DFT results

[r²SCAN+rVV10] Si(100)-(2×1), with one H on each dimer atom, Al atom (in C4H10Al; bonded to 2 C, and to Si of the surface) of the adsorbed product of the step Si-H* + AlEt3 → Si-AlEt2* + C2H6, coverage 0.85 per nm² (remark: the product may have lower forms): Al–C bond length = 1.96 Å, adsorbate–surface Al–Si bond length = 2.46 Å, height above the topmost non-hydrogen atom of the adsorbate-free surface = 2.3 Å
[r²SCAN] interstitial Ga atom in organosilicate glass (SiCOH) with CH3:Si = 1:1, total charge +2, EF halfway between the band edges, sample mean over cells with the metal at each cell's lowest-energy site (remark: not checked against measurements; the glass is a bond-switching model): heat of solution relative to bulk Ga = 5.22 eV, solution energy relative to a free Ga atom = 2.38 eV
[transition-state theory on rev-vdW-DF2//r²SCAN+rVV10] amorphous Si3N4 with 4.3 NH2 and 4.3 NH per nm², reaction [C6H4N3]* + MoCl5 → Cl* + [C6H4N3]MoCl4 at a full inhibitor layer of benzotriazole (bound by benzotriazole + NH2* → C6H4N3* + NH3; 3.4 per nm²), 1.16 nm² cell, gas at 10 Pa (remark: not checked against measurements; from a constrained structure, not a true saddle; its edge-sharing tetrahedra may be unusually reactive; one patch of a glass that a learned potential made; the slab has a lower form; with estimated vibrations): activation energy for reaction out of the adsorbed state from the Arrhenius equation at 400 °C = 1.29 eV, log k (base 10, k in s⁻¹) for the surface reaction from the adsorbed state at 400 °C = 1.0, common logarithm of the rate coefficient for the reverse process (per second) at 400 °C = 6.0, log10 of the reactive sticking coefficient at 400 °C = -11.7
[GGA-PBEsol] O at the (101̄2)[12̄10] symmetric tilt grain boundary of hcp Ti, 0.81 nm² per solute atom (remark: only its sign in r2SCAN was checked against measurements; the host has moments that may be an artifact): Rice-Wang change in cleavage work per impurity atom (negative when embrittling), impurity left in place on cleavage = 0.40 eV
[ωB97M-V//ωB97X-D3(BJ)] Cl⁻ + GeCl₂(OH) dissociation channel of isolated GeCl₃(OH)⁻ (remark: not checked against measurements): reaction energy for dissociation at 0 K = 1.96 eV
[r²SCAN-D4//ωB97X-D3(BJ)] gaseous IrCp(N2), name: (cyclopentadienyl)(dinitrogen)iridium (remark: not checked against measurements): first vertical ionization energy = 6.99 eV, AIE = 6.88 eV, vertical electron affinity = 1.02 eV, AEA = 1.36 eV, VDE of the anion = 1.37 eV
[ωB97M-V/SMD//B3LYP-D4] Si–N bond cleavage by OH⁻ at Si(OH)₂-NH in the Si(OH)₂NH(SiH₂NH) ring (silicon nitride cluster model) in aqueous solution, 1 M etchant, 3 more waters treated explicitly, associative channel (remark: this method missed its lab check; in ωB97M-V/SMD it lies below a neighboring minimum, so is no barrier from that side): relative Gibbs energy of TS2 at 25 °C (Si-N cleavage and 2 H transfers, separated reactants set to zero) = -4.8 kJ/mol
[rev-vdW-DF2] Ti(NH)F₄(ads) → Ti(NH)F₃(ads) + F(ads) on TiN(100) with mixed N/Ti termination (remark: this method missed its lab check): activation energy from the adsorbed reactant = 1.20 eV
[ωB97M-V/C-PCM//B3LYP-D4] Si-Si bond oxidation in an aqueous medium with HO₂⁻ as the oxidant (silicon represented by a SiH₂(OH)-SiH₂OH cluster), 3 additional explicit water molecules, 1 M etchant, stepwise oxidation (remark: this method missed its lab check): relative Gibbs energy of the pre-reactive complex (25 °C, separated reactants as zero) = -24.3 kJ/mol, free energy of the Si–O bond-forming transition state TS1 relative to the isolated reactants at 25 °C = 2.6 kJ/mol, Gibbs free energy of the intermediate (adduct) relative to the separated reactants at 25 °C = -17.6 kJ/mol, Gibbs energy at 25 °C of the second activated complex (formation of Si–O, scission of Si–Si and O–O, transfer of hydrogen) taking the separated reactants as zero = 8.0 kJ/mol, Gibbs free energy of the product complex relative to the separated reactants at 25 °C = -601.1 kJ/mol
[harmonic transition-state theory on r²SCAN+rVV10//rev-vdW-DF2] the reaction CHCCCHC* → CHCC* + CHC* on Si-terminated C49-TiSi2(021) (axes a < c < b) (remark: the same calculation in rev-vdW-DF2 missed its lab check on barriers; the surface itself rearranges): log10 k_fwd (s⁻¹) at 200 °C = 1.5, log10 k_fwd (s⁻¹) at 300 °C = 3.7, log10 k_fwd (s⁻¹) at 400 °C = 5.2
[HSE] monoclinic ZrO2 [P21/c], interstitial C, in the lowest form on its migration path (remark: not checked against measurements): relaxation volume in charge state -2 with the Fermi level at the valence band maximum = 9.5 Å³, defect relaxation volume in charge state -2 at EF = E_CBM = 10.6 Å³
[HSE06 on r²SCAN+rVV10 geometries] 180° domain wall parallel to (213̄0) in SiC (wurtzite, P6_3mc), IDB*, kink density 1 per 2.5 cells, wall displacement via kink migration, εxx = εyy = -2% with z along the polar axis (remark: not checked against measurements; small changes of the gap are unreliable): computed bandgap (of a single domain, on the supercell's k-mesh) = 2.96 eV, computed bandgap (with the walls, on the supercell's k-mesh) = 3.10 eV, upward shift of the valence band top from its single-domain position = -0.03 eV, conduction band edge relative to a single domain's = 0.10 eV
[optB88-vdW//rev-vdW-DF2] AlH₂F(ads) → AlHF(ads) + H(ads) on NiAl(110) with mixed Al/Ni termination (remark: this method puts whole depositions too far uphill): reaction energy with each species adsorbed separately = 0.01 eV
[r²SCAN+rVV10] (001)-(2×1) surface of Si₀.₇₅Ge₀.₂₅ strained to silicon (−1.0%), hydrogen-terminated away from the reaction site, reaction SiHCl3(g) → SiHCl2* + Cl* (dissociative adsorption) at the two atoms of one dimer (bare Si and bare Si), in-plane supercell area 2.36 nm² (remark: this method missed its lab check on barriers; one random arrangement of the alloy): activation energy from the adsorbed state = 0.19 eV, transition-state energy relative to the separated reactants = -0.15 eV, reverse reaction barrier = 2.25 eV, overall barrier height, largest energy difference between any state and a later, higher one = 0.19 eV
[ωB97M-V/C-PCM//B3LYP-D4] aqueous cleavage of the Si-O bond of Si(CH3)3-OSi(OH)3 (a cluster model of a silylated oxide or low-k film) by NH3, microsolvated by 3 additional H2O, c(etchant) = 1 mol/L, direct path without an adduct (remark: this method missed its lab check): ΔG‡ at 25 °C (maximum rise in G from the reactants or any prior minimum) = 124.1 kJ/mol, log10 of the Eyring rate constant per bond (s⁻¹) at 25 °C and 1 M etchant = -9.0
[HSE06 on r²SCAN geometries] 3C-SiC (space group F-43m) doped with 1.8×10²¹ cm⁻³ Ga occupying 3.7% of the Si sites, periodic dopants in charge state q = 0, undoped lattice parameters from r2SCAN, w/o SOC (remark: not checked against measurements): projection of the CBM state onto Ga = 2.4 %, exchange splitting of the conduction band minimum (minority minus majority spin) = 0.001 eV
[B2GP-PLYP-D3(BJ)//ωB97X-D3(BJ)] gas-phase dissociative electron attachment e⁻ + CuCp → Cu + Cp⁻ (remark: not checked against measurements): thermodynamic threshold energy at 0 K = 0.53 eV
[rev-vdW-DF2] an antiparallel bilayer of HfSe2 in AbC CbA stacking, at -2% biaxial strain, sites lettered from the bottom, anions in capitals (remark: not checked against measurements; rough, as the gap is nearly or fully closed; sensitive to the choice of valence shells): energy measured from that of the AbC AcB stacking sequence = 67.61 meV per unit cell, d_int (distance between the layers' facing atomic planes) = 3.605 Å
[scalar-relativistic r²SCAN] Si + Fe system (two neutral atoms in free space), lowest electronic state found, head-on collision, vs. center-of-mass energy (remark: not checked against measurements): minimum internuclear distance at a collision energy of 1 eV = 1.602 Å, minimum internuclear distance at a collision energy of 3 eV = 1.513 Å, minimum internuclear distance at a collision energy of 10 eV = 1.338 Å, minimum internuclear distance at a collision energy of 30 eV = 1.123 Å, minimum internuclear distance at a collision energy of 100 eV = 0.884 Å, minimum internuclear distance at a collision energy of 300 eV = 0.671 Å
[r²SCAN+rVV10] an NbOI2-type monolayer of NbOCl2, at +2% strain along the metal-oxygen chain axis with the other axis held, relaxed from a polar start (remark: not checked against measurements): lattice constant along the metal-oxygen chain axis = 3.943 Å, lattice constant along the halogen-bridged axis = 6.680 Å, distance between the top and bottom atomic planes = 3.89 Å, metal dimerization (long minus short metal-metal distance across the halogen bridges) = 0.822 Å, 2D polarisation P∥ parallel to the layer = 201 pC/m, metal-ion effective charge averaged over its polar off-centering = 9.1 e
[LC-ωPBE-D3(BJ)/SMD//B3LYP-D4] aqueous cleavage of the Si-H bond of Si(AsH2)(SiH3)(OH)-H (a cluster model of silicon with arsenic) by water, associative mechanism in pure water, 3 extra explicit H2O, alternative to the lowest-energy path found (remark: this method missed its lab check): ΔG‡ at 25 °C (maximum rise in G from the reactants or any prior minimum) = 107.0 kJ/mol
[scalar-relativistic r²SCAN] Mn + Pt system (two neutral atoms in free space), lowest electronic state identified: highest occupied one-electron energy level at an internuclear separation of 0.7 Å = -4.52 eV, highest occupied one-electron energy level at an internuclear separation of 0.8 Å = -4.07 eV, highest occupied one-electron energy level at an internuclear separation of 0.9 Å = -4.17 eV, highest occupied one-electron energy level at an internuclear separation of 1 Å = -4.29 eV, highest occupied one-electron energy level at an internuclear separation of 1.1 Å = -4.17 eV, highest occupied one-electron energy level at an internuclear separation of 1.2 Å = -3.02 eV
[GGA-PBEsol] ZrSi2-type LuGe₂ (remark: not checked against measurements): specific Sharvin conductance, (111) plane = 0.624 ×10¹⁵ S/m², average Sharvin conductance per unit area over all plane orientations = 0.585 ×10¹⁵ S/m²
[transition-state theory on optB88-vdW//r²SCAN+rVV10] clean Cu(111), reaction Ta(NMe2)5 → Ta(NMe2)4* + NMe2* (Ta(NMe2)5 = pentakis(dimethylamido)tantalum) at a full inhibitor layer of butanethiol (bound by BuSH → C4H9S* + ½ H2; 6.1 per nm²), 1.48 nm² supercell, gas pressure 10 Pa (remark: not checked against measurements; a higher saddle may lie on the way; a surface atom is drawn up, over an unknown barrier; from a constrained structure, not a true saddle; with estimated vibrations): log k (base 10, k in s⁻¹) for the surface reaction from the adsorbed state at 250 °C = -13.4
[PBEsol on r²SCAN+rVV10 geometries] (Sr, Ta) co-doped rutile TiO₂ with 1 Sr and 2 Ta on Ti sites in 8 formula units, lowest-energy config. found, stress = 0, SG Cm, ideal rutile axes, a ≤ b (remark: not checked against measurements): site-averaged aa component of the Sr Born effective charge tensor = 2.70 e, average Sr Born charge Z* parallel to b = 2.70 e, mean Born effective charge Z*cc of Sr = 3.30 e, site-averaged aa component of the O Born effective charge tensor = -2.56 e, average O Born charge Z* parallel to b = -2.56 e, mean Born effective charge Z*cc of O = -3.14 e
[unimolecular rate theory on ωB97M-V//PBE0-D3(BJ)] gaseous CHCCHCCF2, partial pressure 10 Pa in 100 Pa of N₂ (remark: this method missed its lab check on main-group rates; faster routes may be missing): log10(k_max / s⁻¹) for total one-step unimolecular decomposition at 100 °C, with k_max an upper bound = -31.6, log10(k_max / s⁻¹) for total one-step unimolecular decomposition at 200 °C, with k_max an upper bound = -21.3, log10(k_max / s⁻¹) for total one-step unimolecular decomposition at 300 °C, with k_max an upper bound = -14.7, log10(k_max / s⁻¹) for total one-step unimolecular decomposition at 400 °C, with k_max an upper bound = -9.9, conservative (lower-bound) decomposition temperature, total one-step unimolecular rate of 0.01 s⁻¹ = 680 °C
[PBE0-D3(BJ)//ωB97X-D3(BJ)] product complex for the gas-phase abstraction reaction IrF₆ + H → IrF₅ + HF, spin triplet (remark: not checked against measurements; strong spin-orbit coupling is left out): ΔH(298 K) relative to separated reactants = -310.8 kJ/mol
[rev-vdW-DF2] surface reaction CH₂CHCH_ads → CH₂CHC_ads + H_ads on single-crystal Rh(111) (remark: not checked against measurements): reaction energy with each species adsorbed separately = -0.22 eV
[DFT-LDA] 12.5 cat% Al-doped polar orthorhombic HfO₂ (Pca21) with charge-compensating vacancies on 3.12% of the oxygen sites and dopants sequentially filling neighboring cation layers perpendicular to the c axis, mechanically free Hf₂₈Al₄O₆₂ cell, single-domain switching, spacer layers turning polar and polar layers nonpolar (remark: the same calculation in r2SCAN+rVV10 missed its lab check; real films switch at far lower fields): intrinsic Ec from the steepest slope of the path (forward) = 9.1 MV/cm, intrinsic coercive field from max. dE/dP along the path, backward switching = 4.3 MV/cm
[PBEsol on HSE06 geometries] bixbyite indium sesquioxide, copper-for-indium substitution, charge 0, spin 1, on the In site with 6 O at a mean 2.18 Å, about S6 symmetry, nucleus: Cu with 6 O at 2.05 to 2.06 Å, part of the defect and with the most spin: ∫(ρ↑ − ρ↓) dV over the atom's Voronoi cell = 0.868 electrons
[HSE06 on r²SCAN geometries] a-Ga-Zn-O (cation ratio Ga:Zn = 2:1), O atom (bonded to 2 Ga and 1 Zn; 2.70 Å from the defect) at an O vacancy holding one H (charge -1; as H on metal; the missing O was bonded to 2 Ga and 1 Zn; nearest metals Ga at 1.3 Å, Ga at 2.0 Å, Zn at 2.1 Å, Ga at 3.1 Å and Ga at 3.3 Å) (remark: such values missed their lab check; a learned potential made the glass; metals trap two of the electrons, and in HSE06 such forms are almost never as stable as charge +1): ¹⁷O NMR quadrupolar coupling parameter C_Q = 5.18 MHz
[HISS] O vacancy with added 2 H near the interface of Al2O3 on Si(001), 0.2 Å into the amorphous Al2O3 from interface 1, the upper (001) face of Si against Al2O3 (remark: one site in one model; the passivant doesn't stay bonded at the defect; includes a wider rearrangement of the stack; its depth differs with its charge; not checked against measurements): binding energy (positive if bound) relative to 2 free H atoms (Fermi level at the VBM of Si) = 5.74 eV